DFT results

PBEsol+SOC run on CePt2Zn3 [P6/mmm] finished: net magnetic moment = 0.0 μB/atom